Computed values

Task: estimate the transition-state theory on HSE06-D3(BJ)//r2SCAN+rVV10 result for the reaction O-H* + Ru(tmm)(CO)3 → O-Ru(CO)3(tmm·H)* (Ru(tmm)(CO)3 = tricarbonyl(trimethylenemethane)ruthenium) at a full inhibitor layer of butanethiol (bound by BuSH + OH* → C4H9S* + H2O; 5.2 per nm²) on a-InGaZnO4 (6.9 OH/nm²) (1.16 nm² slab cell, gas phase at 10 Pa) (remark: not checked against measurements; from a constrained structure, not a true saddle; one patch of a glass that a learned potential made; the slab has a lower form; with estimated vibrations).
Answer: log10 of the rate constant of the reaction from the adsorbed state in s⁻¹ (250 °C) -37.4

Task: estimate the transition-state theory on r2SCAN+rVV10 result for the reaction AsH3(g) → AsH2* + H* (dissociative adsorption) at the two atoms of one dimer (bare Ge and bare Ge) on clean Si0.75Ge0.25(001)-2×1, strained to the lattice of Si (−1.0%) (2.36 nm² cell) (remark: this method missed its lab check on barriers; one random arrangement of the alloy; the adsorbed state is at another site).
Answer: log10 of the rate constant of crossing the barrier in s⁻¹ (from the adsorbed state, 400 °C) 6.8, log10 of the rate constant of crossing the barrier in s⁻¹ (from the adsorbed state, 600 °C) 8.1, log10 of the rate constant of crossing the barrier in s⁻¹ (from the adsorbed state, 800 °C) 9.0 and log10 of the rate constant of crossing the barrier in s⁻¹ (from the adsorbed state, 1000 °C) 9.5

Q: What does ωB97M-V//ωB97X-D3(BJ) give for the gas-phase dissociation Te(OH)(OMe)⁻ → Te(OMe) + OH⁻ (remark: not checked against measurements)?
A: The dissociation energy at 0 K is 2.20 eV.

Q: What does ωB97M-V//ωB97X-D3(BJ) give for the gas-phase dissociation AlCl3(thf) → AlCl3 + THF (thf: tetrahydrofuran) (remark: not checked against measurements)?
A: The bond dissociation energy at 0 K is 1.60 eV.

Task: estimate the HSE06-D3(BJ)//r2SCAN+rVV10 result for the reaction O-H* + SiH2(NHtBu)2 → O-SiH2(NHtBu)* + tBuNH2 (first ligand exchange) on α-cristobalite SiO2(101) with 4.9 single silanols per nm² (1.63 nm² cell) (remark: not checked against measurements).
Answer: adsorption energy before reaction (negative if bound) -1.20 eV, reaction energy (from the separated reactants to the separated products) -1.25 eV, reaction energy (from the separated reactants to the adsorbed products, before desorption) -1.77 eV and desorption energy of the gaseous product 0.52 eV

Q: What does PBEsol give for the face-centred cubic Rh(111) / F / face-centred cubic Rh(111) stack with F at 12.4 × 10¹⁴ cm⁻² (stack order from bottom to top, close-packed directions parallel, twin-related electrodes) (remark: the same calculation in r2SCAN missed its lab check; an idealized interface)?
A: The work of separation (at the weakest cut) is 1.41 J/m².

Q: What does ωB97M-V with measured sublimation enthalpies and rev-vdW-DF2's formation energy of the solid give for the reaction MoBr4(g) + 4/3 Si3H8(g) → MoSi2(s) + 2 SiBr2(g) + 16/3 H2(g) (remark: this method missed its lab check)?
A: The reaction enthalpy at 298 K is -2.64 eV.

Q: What does transition-state theory on ωB97M-V//r2SCAN+rVV10 give for the reaction N-H* + BCl3 → N-BCl2* + HCl on amorphous Si2N2O surface terminated with 1.7 NH2, 3.4 OH and 3.4 NH groups per nm² (1.18 nm² slab cell, gas phase at 10 Pa) (remark: r2SCAN+rVV10 missed its lab check on sticking probabilities; includes a surface proton's move; its edge-sharing tetrahedra may be unusually reactive; one patch of a glass that a learned potential made; the adsorbed by-product has given its proton to another atom; the slab has a lower form; with estimated vibrations)?
A: The log10 of the net rate per site in s⁻¹, ignoring competing reactions (150 °C) is 4.2, the log10 of the net rate per site in s⁻¹, ignoring competing reactions (250 °C) is 4.3, the log10 of the net rate per site in s⁻¹, ignoring competing reactions (350 °C) is 4.3 and the log10 of the net rate per site in s⁻¹, ignoring competing reactions (450 °C) is 4.1.